Simulation summary

compound	system	functional	remark	result
clean Ge(111)-2×2 with adatoms	reaction P(SiH3)3(g) → P(SiH3)2* + SiH3* (dissociative adsorption; P(SiH3)2 goes to the Ge adatom and SiH3 to the Ge rest atom) at an adatom and the nearest rest atom (bare Ge and bare Ge), 1.66 nm² cell	r2SCAN+rVV10	-	zero-point energy correction to the activation energy from the adsorbed state 0.00 eV; zero-point correction to E_TS, with the separated reactants as the zero of energy 0.01 eV; zero-point energy correction to the adsorption energy before reaction 0.01 eV; zero-point correction to ΔE_rxn, from the separated reactants to the product 0.00 eV
(101)-oriented alpha-cristobalite SiO2 with a silanol number of 4.9 OH/nm2 (all single silanols)	reaction La-O-H* + TiCl4 → La-O-TiCl3* + HCl (next cycle's ligand exchange; following O-H* + LaCp3 → O-La(C5H5)2* + CpH and then O-La(C5H5)2* + H2O → O-La(C5H5)(OH)* + CpH and then O-La(C5H5)(OH)* + H2O → O-La(OH)2* + CpH; the grafted La is bonded to two O and two OH of the surface), 1.63 nm² cell	r2SCAN+rVV10	the starting surface has a lower form	zero-point energy correction to the activation barrier from the adsorbed state -0.13 eV; ΔZPE‡ relative to the separated reactants -0.07 eV; zero-point energy correction to the adsorption energy before reaction 0.07 eV; vibrational zero-point energy of the separated products relative to the separated reactants -0.07 eV
H-terminated Si(111)	reaction Si(SiH3)4(g) + H* → Si(SiH3)3* + SiH4(g) (exchange with a surface group; the two bonds swap partners) at a surface Si atom, 1.15 nm² cell	r2SCAN+rVV10	-	zero-point energy correction to the activation energy from the adsorbed state -0.03 eV; zero-point correction to E_TS, with the separated reactants as the zero of energy -0.02 eV; zero-point energy correction to the adsorption energy before reaction 0.01 eV; zero-point vibrational contribution to the energy of reaction, from isolated reactants to isolated products -0.04 eV
GaN(0001), with three Cl for every four top Ga atoms	ligand transfer Cl* + HCOOH → HCOO* + HCl, which hands HCOO to a top Ga atom (originally bonded to 3 N and 2 Cl), 1.05 nm² cell	r2SCAN+rVV10	the polar slab has an unscreened field	zero-point correction to the activation barrier from the adsorbed state -0.17 eV; ZPE(TS) − ZPE(separated reactants) -0.06 eV; zero-point correction to the adsorption energy before reaction 0.1 eV
amorphous Si3N4 surface terminated with 4.3 NH2 and 4.3 NH per nm²	etch step (*N)Si(OH)3 + H2O(g) → *NH + Si(OH)4(g) (H2O breaking the last Si-N back bond, with a neighbouring group of the surface as the proton's relay; once the site has reacted with 2 H2O), at the Si that starts bonded to O at 1.62, O at 1.64, O at 1.64 and N at 1.75 Å, whose 1.75 Å bond breaks, 1.16 nm² cell	r2SCAN+rVV10	one patch of a glass that a learned potential made; one site of one small amorphous model; the surface is metastable, as it has a lower form	ZPE correction to the activation energy from the adsorbed state -0.13 eV; ZPE correction to E_TS (referenced to the separated reactants) -0.03 eV; ZPE correction to the reactant adsorption energy 0.09 eV
hydroxylated monoclinic HfO2(-111) with 2.3×10¹⁴ cm⁻² terminal and 2.3×10¹⁴ cm⁻² bridging OH groups	reaction O-AlMeCl* + H2O → O-AlCl(OH)* + CH4 (co-reactant's ligand exchange; following O-H* + AlMe2Cl → O-AlMeCl* + CH4; the grafted Al is bonded to one O and one OH of the surface), 1.31 nm² cell	r2SCAN+rVV10	-	zero-point energy correction to the activation energy from the adsorbed state -0.13 eV; zero-point correction to E_TS, with the separated reactants as the zero of energy -0.01 eV; zero-point energy correction to the adsorption energy before reaction 0.12 eV; zero-point vibrational contribution to the energy of reaction, from isolated reactants to isolated products 0.04 eV
Si0.5Ge0.5(100)-2×1 with one H saturating the dangling bond of each dimer atom	etch step (*Ge)2(*SiH)Ge(OH) + H2O(g) + H2O(g) → (*Ge)(*SiH)Ge(OH)2 + *GeH + H2O(g) (H2O breaking the Ge-Ge back bond, with a second H2O as the proton's relay), 1.22 nm² cell	r2SCAN+rVV10	one random arrangement of the alloy	ZPE correction to the activation energy from the adsorbed state -0.16 eV; ZPE correction to E_TS (referenced to the separated reactants) 0.04 eV; ΔZPE for co-adsorption of both molecules prior to reaction 0.19 eV; vibrational zero-point energy of the separated products relative to that of the separated reactants 0.00 eV
clean InP(001)-2×4 with mixed dimers	reaction SbH3(g) → SbH2* + H* (dissociative adsorption; SbH2 goes to the In atom and H to the P atom) at the two atoms of one dimer (bare In and bare P), 2.77 nm² cell	r2SCAN+rVV10	-	zero-point energy correction to the activation barrier from the adsorbed state -0.09 eV; ΔZPE‡ relative to the separated reactants -0.07 eV; zero-point energy correction to the adsorption energy before reaction 0.02 eV; zero-point-energy change from the separated reactants to the product 0.05 eV